CdAl2GeAs4 (I-42m) was studied in r2SCAN+rVV10, where its shear modulus equals 38 GPa and its Young's modulus equals 96 GPa. Within r2SCAN+U, Cu2Cd3O5 (P21/c) is found to have a shear modulus of 50 GPa and a Young's modulus of 134 GPa. Within r2SCAN, Fe2Pd3CuAl6 (P4/mmm) is found to have a shear modulus of 76 GPa and a Young's modulus of 195 GPa. Ta19Ir18Cu3 (P4/mmm) was studied in r2SCAN, where its shear modulus equals 111 GPa and its Young's modulus equals 293 GPa. CoPd7Si4 (P-62m) was studied in r2SCAN, where its shear modulus equals 52 GPa and its Young's modulus equals 142 GPa. SrMg2Sb2 (P-3m1) was studied in r2SCAN, where its shear modulus equals 29 GPa and its Young's modulus equals 71 GPa. Within r2SCAN+U, ZnMnO2 (Pna21) is found to have a shear modulus of 32 GPa and a Young's modulus of 89 GPa. Within r2SCAN+U, BaMnFe3ScO8 (P3) is found to have a shear modulus of 51 GPa and a Young's modulus of 136 GPa. Within r2SCAN+rVV10, Ti2MnNiSi2 (P21/m) is found to have a shear modulus of 104 GPa and a Young's modulus of 256 GPa. Within r2SCAN+rVV10, Zn3Fe2Al4Te12 (Cm) is found to have a shear modulus of 15 GPa and a Young's modulus of 38 GPa. Within r2SCAN, Ti4GaN2 (Cmcm) is found to have a shear modulus of 121 GPa and a Young's modulus of 300 GPa. Cu2ZnO4 (Fd-3m) was studied in r2SCAN+U, where its shear modulus equals 69 GPa and its Young's modulus equals 185 GPa. Within r2SCAN+U+rVV10, MnF3 (P212121) is found to have a shear modulus of 25 GPa and a Young's modulus of 60 GPa. Within r2SCAN, Fe4CoB2P (I4/mcm) is found to have a shear modulus of 99 GPa and a Young's modulus of 253 GPa. Ti3SiO8 (P-421m) was studied in r2SCAN+U, where its shear modulus equals 135 GPa and its Young's modulus equals 342 GPa. Within r2SCAN+U, Mg6Ni3Fe2O12 (C2) is found to have a shear modulus of 112 GPa and a Young's modulus of 275 GPa. Within r2SCAN+U, Zn2CrO4 (Fd-3m) is found to have a shear modulus of 67 GPa and a Young's modulus of 180 GPa. Within r2SCAN+rVV10, GaO (Pnma) is found to have a shear modulus of 64 GPa and a Young's modulus of 158 GPa. Sn4TeS3 (Pm-3m) was studied in r2SCAN+rVV10, where its shear modulus equals 31 GPa and its Young's modulus equals 78 GPa. BiNbO4 (P3) was studied in r2SCAN, where its shear modulus equals 11 GPa and its Young's modulus equals 27 GPa. Mn2Fe3Co7Ga2 (R-3m) was studied in r2SCAN, where its shear modulus equals 113 GPa and its Young's modulus equals 284 GPa. Fe4NiPt2Ga (I4/mmm) was studied in r2SCAN, where its shear modulus equals 81 GPa and its Young's modulus equals 213 GPa. MnSiN2 (I-42d) was studied in r2SCAN, where its shear modulus equals 100 GPa and its Young's modulus equals 256 GPa. B (C2/m) (non-spin-polarized) was studied in r2SCAN, where its shear modulus equals 188 GPa and its Young's modulus equals 435 GPa. Measurements on B (phase not stated) find a shear modulus of 203 GPa and a Young's modulus of 400 GPa. Within r2SCAN, KBaNiIrO6 (C2/m) is found to have a shear modulus of 41 GPa and a Young's modulus of 109 GPa. Within r2SCAN+rVV10, Ba6Si2OS (C2/m) is found to have a shear modulus of 13 GPa and a Young's modulus of 35 GPa. Nb12VO12 (Im-3m) was studied in r2SCAN, where its shear modulus equals 125 GPa and its Young's modulus equals 319 GPa. Within r2SCAN+U, CsOs3W2O14 (R-3m) is found to have a shear modulus of 23 GPa and a Young's modulus of 57 GPa. MnPdPt (Pnma) was studied in r2SCAN, where its shear modulus equals 71 GPa and its Young's modulus equals 188 GPa. NaCdP (P4/nmm) was studied in r2SCAN, where its shear modulus equals 21 GPa and its Young's modulus equals 55 GPa. Within r2SCAN+rVV10, MgSnSb2 (I-42d) is found to have a shear modulus of 18 GPa and a Young's modulus of 47 GPa. Within r2SCAN, CoIn2GaO6 (Amm2) is found to have a shear modulus of 77 GPa and a Young's modulus of 203 GPa.